{"formula": "[WO2(C3H3O4)2(OH)]⁻ in aqueous solution", "case": "octahedral, singlet, ligand bound by 3 carboxyl O, protonated at carboxyl O ×2; ligand, in any protonation state: malonate", "xc": "B3LYP-D4/C-PCM with 12 explicit outer waters", "average W–O(carboxyl) bond length [Å]": 2.163, "mean W–oxo bond distance [Å]": 1.738, "mean bond length ⟨W–OH⟩ [Å]": 1.921, "number of hydrogen bonds donated to outer-sphere water molecules": 1, "no. of H-bonds accepted from outer H₂O": 7}